Computed values

Crystal, Case, Functional, Remark, Ge 2p binding energy shift with respect to the same atom without the defect [eV]
nitrided Ge(001)/GeO₂ stack, Ge atom (bonded to 1 F at 1.75 Å and 3 Ge at 2.40 to 2.44 Å; bonded to the added F; 1.1 Å into the Ge from the interface) at a Ge dangling bond (backed by three Ge) with added F (charge 0; 0.7 Å into the Ge from the interface) in a stack, HSE06 ΔSCF, atoms' shifts narrowly missed their lab check; one small model of the interface, 0.66